First-principles data

- amorphous Si3N4 with 4.3×10¹⁴ cm⁻² NH2 and 4.3×10¹⁴ cm⁻² NH, tetrakis(dimethylamido)hafnium adsorbed on a full inhibitor layer of hexafluoroacetylacetone (enol) (bound by Hhfac + NH2* → C5HO2F6* + NH3; 1.7 per nm²), less one molecule per cell,, 1.16 nm² supercell: r²SCAN+rVV10 (remark: not checked against measurements; one patch of a glass that a learned potential made; the slab has a lower form) molecular adsorption energy (negative if bound) -1.04 eV
- a-SiO2 with an OH site density of 4.1 sites/nm², tricarbonyl(1,3-cyclohexadiene)ruthenium adsorbed on a full inhibitor layer of (dimethylamino)trimethylsilane (bound by SiMe3(NMe2) + H* → SiC3H9* + C2H7N; 2.8 per nm²), less one molecule per cell,, 1.45 nm² supercell: HSE06-D3(BJ)//r²SCAN+rVV10 (remark: not checked against measurements; one patch of a glass that a learned potential made; the slab has a lower form) molecular adsorption energy (negative if bound) -0.73 eV
- a-Al2O3 with an OH site density of 7.2 sites/nm², tricarbonyl(cycloheptatriene)molybdenum adsorbed on a full inhibitor layer of bis(dimethylamino)dimethylsilane (bound by SiMe2(NMe2)2 + H* → SiC4H12N* + C2H7N; 1.8 per nm²), 1.11 nm² supercell: optB88-vdW//r²SCAN+rVV10 (remark: not checked against measurements; one patch of a glass that a learned potential made; the slab has a lower form) molecular adsorption energy (negative if bound) -0.86 eV
- clean (110) surface of tungsten, HfCl4 adsorbed on a full inhibitor layer of N,N-dimethylaniline (bound by PhNMe2 → C8H10N* + ½ H2; 2.0 per nm²), less one molecule per cell,, 1.48 nm² supercell: optB88-vdW//r²SCAN+rVV10 (remark: not checked against measurements) molecular adsorption energy (negative if bound) -3.23 eV
- clean (111) surface of copper, H2O adsorbed on a full inhibitor layer of methanesulfonic acid (bound by MeSO3H → CH3SO3* + ½ H2; 5.4 per nm²), 1.48 nm² supercell: r²SCAN+rVV10 (remark: this method missed its lab check on layers' densities and losses; includes a rearrangement of the surface) molecular adsorption energy (negative if bound) -0.63 eV
- bare Ta(110), MoCl5 adsorbed, 1.23 nm² cell: RPBE//r²SCAN+rVV10 (remark: not checked against measurements; a lower, reacted state exists) molecular adsorption energy (negative if bound) -5.58 eV
- amorphous WO3 with 4.1 OH per nm² (a model of tungsten's native oxide), bis(acetylacetonato)dicarbonylruthenium adsorbed, 1.46 nm² cell: r²SCAN+rVV10 (remark: not checked against measurements; one patch of a glass that a learned potential made) molecular adsorption energy (negative if bound) -1.26 eV
- clean (110) surface of molybdenum, MoO2Cl2 adsorbed on a full inhibitor layer of aniline (bound by aniline → C6H6N* + ½ H2; 2.6 per nm²), 1.54 nm² supercell: rev-vdW-DF2//r²SCAN+rVV10 (remark: not checked against measurements; the adsorbed precursor is ionized, so this holds only at about one per cell) molecular adsorption energy (negative if bound) -0.97 eV